polar dissociation of an isolated SnH2(NH3) molecule to SnH2⁻ and NH3⁺ by electron impact
functional: CCSD(T)//ωB97X-D3(BJ)
remark: not checked against measurements
thermodynamic threshold (T = 0 K): 9.75 eV

gas-phase dissociative electron attachment e⁻ + CuCl(PMe3) → CuCl⁻ + PMe3
functional: r2SCAN-D4//ωB97X-D3(BJ)
remark: not checked against measurements
thermodynamic threshold (T = 0 K): 1.05 eV

the gas-phase dissociative electron attachment e⁻ + SiH2F → SiHF + H⁻
functional: ωB97M-V//ωB97X-D3(BJ)
remark: not checked against measurements
thermodynamic threshold (T = 0 K): 1.55 eV

gas-phase ion-pair formation e⁻ + EtCOMe → CH3CO⁺ + C2H5⁻ + e⁻, parent molecule: 2-butanone
functional: PBE0-D3(BJ)//ωB97X-D3(BJ)
remark: not checked against measurements
thermodynamic threshold (T = 0 K): 10.87 eV

production of SH⁻ plus SiH3 by dissociative attachment of a free electron to vapor-phase SiH3(SH)
functional: CCSD(T)//ωB97X-D3(BJ)
remark: not checked against measurements
thermodynamic threshold (T = 0 K): 1.44 eV

the gas-phase dissociative ionization e⁻ + C2F5Cl → CF2Cl⁺ + CF3 + 2 e⁻, parent molecule: chloropentafluoroethane
functional: ωB97M-V//ωB97X-D3(BJ)
thermodynamic threshold (T = 0 K): 12.41 eV

ion-pair production in the gas phase (e + MoSCl → MoCl⁺ + S⁻ + e)
functional: B2GP-PLYP-D3(BJ)//ωB97X-D3(BJ)
remark: not checked against measurements
thermodynamic threshold (T = 0 K): 10.53 eV

the gas-phase dissociative electron attachment e⁻ + SnCl2(NEt2) → SnCl(NEt2) + Cl⁻
functional: r2SCAN-D4//ωB97X-D3(BJ)
remark: not checked against measurements
thermodynamic threshold (T = 0 K): -1.10 eV

the gas-phase ion-pair formation e⁻ + Co(CO)2(NO) → Co(CO)2⁺ + NO⁻ + e⁻
functional: r2SCAN-D4//ωB97X-D3(BJ)
remark: not checked against measurements
thermodynamic threshold (T = 0 K): 9.48 eV

the gas-phase dissociative electron attachment e⁻ + ZrCl4(thf) → ZrCl3(thf)⁻ + Cl, thf: tetrahydrofuran
functional: B2GP-PLYP-D3(BJ)//ωB97X-D3(BJ)
remark: not checked against measurements; a ground state's spin is unsure
thermodynamic threshold (T = 0 K): 4.23 eV

gas-phase dissociative electron attachment e⁻ + GeMe2(NH2) → GeMe2⁻ + NH2
functional: CCSD(T)//ωB97X-D3(BJ)
remark: not checked against measurements
thermodynamic threshold (T = 0 K): 1.99 eV

gas-phase dissociative ionization e⁻ + MnMe → Mn⁺ + CH3 + 2 e⁻
functional: ωB97M-V//ωB97X-D3(BJ)
remark: not checked against measurements; a ground state's spin is unsure
thermodynamic threshold (T = 0 K): 8.75 eV